First-principles data

According to PBEsol on HSE06 geometries, N on O's site next to a vacancy of O in HfZrO4 (Pc) (polar orthorhombic phase, Hf and Zr in alternate (001) planes, charge 0, spin 1/2, on the O site with 1 Hf and 2 Zr at a mean 2.11 Å and the O site with 2 Hf and 2 Zr at a mean 2.19 Å, about C1 symmetry, nucleus: Zr with 6 O at 2.10 to 2.22 Å, with the most spin) (remark: the isotropic part is numerically unsure by about 3 MHz; the isotropic part lacks core polarization) has an a_iso(⁹¹Zr) of -139 MHz.
At the PBEsol on HSE06 geometries level, a vacant O site (Va_O) in zircon-type ZrSiO4 (charge -1, spin 1/2, about Cs symmetry, nucleus: Zr with 7 O at 2.11 to 2.29 Å, 3.56 Å from the atom with the most spin) (remark: hardly checked against measurements for such a metal; much of the isotropic part may be the PAW potential's error; the isotropic part is numerically unsure by about 3 MHz; the orbital term is left out, and may be large; the isotropic part lacks core polarization) shows an a_iso(⁹¹Zr) of 12.5 MHz.
At the r²SCAN on HSE06 geometries level, interstitial H next to interstitial H in monoclinic ZrO2 (P21/c) (charge -1, spin 1/2, about C1 symmetry, nucleus: Zr with 7 O at 2.11 to 2.29 Å and 1 H at 2.40 Å, with the most spin) (remark: hardly checked against measurements for such a metal; this charge is never the stable one; much of the isotropic part may be the PAW potential's error; the isotropic part is numerically unsure by about 3 MHz; the orbital term is left out, and may be large; the isotropic part lacks core polarization; in a test radical the isotropic part was over 25% off the all-electron value) shows an a_iso(⁹¹Zr) of 54.1 MHz.